Computed values

formula	case	method	remark	result
4H polytype of SiC (P6₃mc) with antimony substituted for 6.25% of its carbon atoms (3.0×10²¹ dopants per cm³)	periodic supercell, dopant charge state q = 0, h site next to 4 Si, undoped r2SCAN cell parameters, site point group 3m, SOC not included	HSE06 on r2SCAN geometries	not checked against measurements; another form is close in energy, and other methods may prefer it	magnetic moment per dopant 0.78 μB; magnetic moment on Sb 0.07 μB; magnetic moment on Sb's neighbors 0.13 μB
Al-doped 3C-SiC (F-43m) with 3.7% of the C sites substituted (1.8×10²¹ cm⁻³)	regularly spaced neutral dopants, constrained to the pristine r2SCAN cell, no SO coupling	TASK on r2SCAN geometries	not checked against measurements	magnetic moment per dopant 0.97 μB; magnetic moment on Al 0.15 μB; magnetic moment on Al's neighbors 0.20 μB
B-doped 3C-SiC (F-43m) with 3.7% of the C sites substituted (1.8×10²¹ cm⁻³)	regularly spaced neutral dopants, constrained to the pristine r2SCAN cell, no SO coupling	r2SCAN	not checked against measurements; its carriers are neither clearly free nor bound	magnetic moment per dopant 0.61 μB; magnetic moment on B 0.11 μB; magnetic moment on B's neighbors 0.06 μB
Ti-substituted ZnO (P63mc, Zn-site dopant fraction 2.78%, dopant concentration 1.2×10²¹ cm⁻³)	regularly spaced neutral dopants, constrained to the pristine r2SCAN cell, no SO coupling	TASK on r2SCAN geometries	not checked against measurements; dopant states pin the Fermi level, so the carrier count is an estimate	magnetic moment per dopant 0.34 μB; magnetic moment on Ti 0.30 μB; magnetic moment on Ti's neighbors -0.04 μB
3C-SiC (F-43m) at a substitutional In doping level of 4.5×10²⁰/cm³ (0.926% of Si sites)	regularly spaced neutral dopants, constrained to the pristine r2SCAN cell, no SO coupling	LAK on r2SCAN geometries	not checked against measurements; its carriers are neither clearly free nor bound	magnetic moment per dopant 0.69 μB; magnetic moment on In 0.05 μB; magnetic moment on In's neighbors 0.15 μB
Ga-doped 3C-SiC (F-43m) with 3.12% of the C sites substituted (1.5×10²¹ cm⁻³)	regularly spaced neutral dopants, constrained to the pristine r2SCAN cell, no SO coupling	HSE06 on r2SCAN geometries	not checked against measurements	magnetic moment per dopant 1 μB; magnetic moment on Ga 0.23 μB; magnetic moment on Ga's neighbors 0.18 μB
heavily boron-doped 4H-SiC (P6_3mc) with 0.781% carbon-site substitution (3.8×10²⁰ cm⁻³)	ordered neutral k-site dopants, 4 Si neighbors, undoped-host lattice (r2SCAN), site sym. 3m, w/o SOC	r2SCAN	not checked against measurements; another form is close in energy, and other methods may prefer it; its carriers are neither clearly free nor bound	magnetic moment per dopant 0.50 μB; magnetic moment on B 0.07 μB; magnetic moment on B's neighbors 0.04 μB
4H polytype of SiC (P6₃mc) with nitrogen substituted for 6.25% of its silicon atoms (3.0×10²¹ dopants per cm³)	neutral dopant in a periodic supercell, quasi-cubic site with 4 C neighbors, undoped r2SCAN lattice parameters, Cs site symmetry, without SOC	HSE06 on r2SCAN geometries	not checked against measurements; another form is close in energy, and other methods may prefer it	magnetic moment per dopant 1 μB; magnetic moment on N 0.35 μB; magnetic moment on N's neighbors 0.21 μB
heavily doped InGaZnO4 (R3m) in which 3.1×10²¹ niobium atoms per cm³ replace 25% of the zinc atoms	ordered uncharged dopants in a crystal with separate gallium and zinc layers, r2SCAN-optimized lattice of the undoped material, spin-orbit effects ignored	LAK on r2SCAN geometries	not checked against measurements	magnetic moment per dopant 2.02 μB; magnetic moment on Nb 1.51 μB; magnetic moment on Nb's neighbors 0.08 μB
In2O3 (space group Ia-3) with 6.25% of the In atoms replaced by W (1.9×10²¹ cm⁻³)	periodic supercell, dopant charge state q = 0, site next to 6 O, undoped r2SCAN cell parameters, site point group 2, SOC not included	LAK on r2SCAN geometries	not checked against measurements; another form is close in energy, and other methods may prefer it	magnetic moment per dopant 1.97 μB; magnetic moment on W 1.52 μB; magnetic moment on W's neighbors 0.04 μB
β-phase Ga2O3 (C2/m) at a doping level of 1.6×10²¹ cm⁻³ (Nb substituting for 4.17% of the Ga atoms)	neutral dopant in a periodic supercell, site coordinated by 6 O, undoped r2SCAN lattice parameters, Cs site symmetry, without SOC	r2SCAN	not checked against measurements; dopant states pin the Fermi level, so the carrier count is an estimate	magnetic moment per dopant 1.66 μB; magnetic moment on Nb 1.26 μB; magnetic moment on Nb's neighbors 0.02 μB
InGaZnO4 (R3m) with Ti on 11.1% of the Zn sites (1.4×10²¹ cm⁻³)	crystal with Ga and Zn in separate layers, periodic array of neutral dopants, at the undoped r2SCAN lattice, no spin-orbit coupling	LAK on r2SCAN geometries	not checked against measurements	magnetic moment per dopant 0.88 μB; magnetic moment on Ti 0.77 μB; magnetic moment on Ti's neighbors -0.02 μB
GaN (P63mc) with Ge on 2.08% of the N sites (9.2×10²⁰ cm⁻³)	periodic array of neutral dopants, at the undoped r2SCAN lattice, no spin-orbit coupling	TASK on r2SCAN geometries	not checked against measurements	magnetic moment per dopant 1 μB; magnetic moment on Ge 0.26 μB; magnetic moment on Ge's neighbors 0.15 μB
SnO2 (tetragonal, P42/mnm) with 2.08% W occupancy of the Sn site (5.7×10²⁰ cm⁻³)	regularly spaced neutral dopants, constrained to the pristine r2SCAN cell, no SO coupling	TASK on r2SCAN geometries	not checked against measurements; dopant states pin the Fermi level, so the carrier count is an estimate	magnetic moment per dopant 1.08 μB; magnetic moment on W 0.94 μB; magnetic moment on W's neighbors -0.16 μB
3C-SiC (F-43m) with In on 1.56% of the C sites (7.6×10²⁰ cm⁻³)	periodic array of neutral dopants, at the undoped r2SCAN lattice, no spin-orbit coupling	r2SCAN	not checked against measurements	magnetic moment per dopant 1.01 μB; magnetic moment on In 0.22 μB; magnetic moment on In's neighbors 0.19 μB
4H polytype of SiC (P6₃mc) with bismuth substituted for 2.08% of its silicon atoms (1.0×10²¹ dopants per cm³)	ordered neutral k-site dopants, 4 C neighbors, undoped-host lattice (r2SCAN), site sym. 3m, w/o SOC	HSE06 on r2SCAN geometries	not checked against measurements; another form is close in energy, and other methods may prefer it	magnetic moment per dopant 0.57 μB; magnetic moment on Bi 0.10 μB; magnetic moment on Bi's neighbors 0.22 μB
In-doped 3C-SiC (F-43m) with 3.12% of the Si sites substituted (1.5×10²¹ cm⁻³)	regularly spaced neutral dopants, constrained to the pristine r2SCAN cell, no SO coupling	TASK on r2SCAN geometries	not checked against measurements; its carriers are neither clearly free nor bound	magnetic moment per dopant 0.69 μB; magnetic moment on In 0.05 μB; magnetic moment on In's neighbors 0.18 μB
heavily doped InGaZnO4 (R3m) in which 1.4×10²¹ niobium atoms per cm³ replace 11.1% of the indium atoms	Ga and Zn ordered into separate layers, periodic C1h impurity centers in the neutral charge state, lattice vectors from r2SCAN before doping, SOC off	HSE06 on r2SCAN geometries	not checked against measurements; another form is close in energy, and other methods may prefer it	magnetic moment per dopant 1 μB; magnetic moment on Nb 0.79 μB; magnetic moment on Nb's neighbors -0.01 μB
heavily doped InGaZnO4 (R3m) in which 1.4×10²¹ niobium atoms per cm³ replace 11.1% of the zinc atoms	ordered uncharged dopants in a crystal with separate gallium and zinc layers, r2SCAN-optimized lattice of the undoped material, spin-orbit effects ignored	r2SCAN	not checked against measurements	magnetic moment per dopant 1.82 μB; magnetic moment on Nb 1.36 μB; magnetic moment on Nb's neighbors 0.05 μB
Al-doped 3C-SiC (F-43m) with 6.25% of the C sites substituted (3.0×10²¹ cm⁻³)	regularly spaced neutral dopants, constrained to the pristine r2SCAN cell, no SO coupling	r2SCAN	not checked against measurements; its carriers are neither clearly free nor bound	magnetic moment per dopant 0.87 μB; magnetic moment on Al 0.12 μB; magnetic moment on Al's neighbors 0.16 μB
SnO2 (tetragonal, P42/mnm) with 3.12% Nb occupancy of the Sn site (8.6×10²⁰ cm⁻³)	regularly spaced neutral dopants, constrained to the pristine r2SCAN cell, no SO coupling	TASK on r2SCAN geometries	not checked against measurements; dopant states pin the Fermi level, so the carrier count is an estimate	magnetic moment per dopant 0.87 μB; magnetic moment on Nb 0.68 μB; magnetic moment on Nb's neighbors -0.13 μB
Ta-doped 2H-MoTe2 (P63/mmc, 12.5% of Mo sites substituted, 1.6×10²¹ cm⁻³)	bulk layered compound, periodic impurities in the neutral charge state, lattice vectors from r2SCAN+rVV10 before doping, SOC off	LAK on r2SCAN+rVV10 geometries	not checked against measurements	magnetic moment per dopant 0.29 μB; magnetic moment on Ta 0.02 μB; magnetic moment on Ta's neighbors 0.00 μB
InP:C (F-43m, [C] = 1.2×10²¹ cm⁻³, 6.25% of the In sublattice)	periodic array of neutral dopants, at the undoped r2SCAN+rVV10 lattice, site symmetry 3m, no spin-orbit coupling	LAK on r2SCAN geometries	not checked against measurements; another form is close in energy, and other methods may prefer it	magnetic moment per dopant 1 μB; magnetic moment on C 0.34 μB; magnetic moment on C's neighbors 0.01 μB
3C-SiC (F-43m) with In on 1.56% of the Si sites (7.6×10²⁰ cm⁻³)	periodic array of neutral dopants, at the undoped r2SCAN lattice, no spin-orbit coupling	LAK on r2SCAN geometries	not checked against measurements; its carriers are neither clearly free nor bound	magnetic moment per dopant 0.95 μB; magnetic moment on In 0.08 μB; magnetic moment on In's neighbors 0.26 μB